- Mo2Ta3W3 (space group Amm2, orthorhombic), Bi dopant on a Ta site (next to 2 Mo, 2 Ta and 4 W), on 1 of 12 sublattice sites: DFT (r2SCAN) lattice constant a 4.551 Å, lattice constant b 9.116 Å, lattice constant c 6.427 Å, mean distance from the doped site to its 8 nearest neighbours 2.848 Å, change in volume per atom 1.277 %
- Ge2OSc4 (space group I4/mmm, tetragonal), Sb dopant on a Ge site, on 1 of 10 sublattice sites: DFT (r2SCAN) lattice constant a 4.152 Å, lattice constant c 14.86 Å, mean distance from the doped site to its 9 nearest neighbours 3.039 Å, change in volume per atom 1.110 %